Simulation summary

dissociation of adsorbed Mo(cyclo[CCHCHCHCH])(CO)2(NO) into Mo(CO)2(NO)* and cyclo[CCHCHCHCH]* on Mo(110) was studied in harmonic transition-state theory on optB88-vdW//rev-vdW-DF2 (remark: the same calculation in rev-vdW-DF2 missed its lab check on barriers; a ligand is bound by another atom than usual; the barrier may be far too high, as the path may not begin at the reactant's lowest pose; DFT didn't follow the whole path), where its log₁₀ of the forward rate constant k_f (s⁻¹) at 200 °C equals -13.3, its log₁₀ of the forward rate constant k_f (s⁻¹) at 300 °C equals -8.3 and its log₁₀ of the forward rate constant k_f (s⁻¹) at 400 °C equals -4.8.